Calculated properties

* Si(100)-(2×1), with one H on each dimer atom, then modified (added HCl: 5.1 per nm²), recoil ejection of SiH3 from the surface, kick along the outward normal to the group SiH3 as a whole, which has 1 Si-Si bond to the surface and whose Si lies 2.39 Å below the highest atom, 1.18 nm² cell at 0 K, one trajectory after a recoil of 4.047 eV: r2SCAN molecular dynamics SiH₃ center-of-mass kinetic energy along the surface normal at 195.81 fs 0.19 eV, SiH₃ center-of-mass kinetic energy along the surface normal at 241.3 fs 0.23 eV, SiH₃ center-of-mass kinetic energy along the surface normal at 280.9 fs 0.26 eV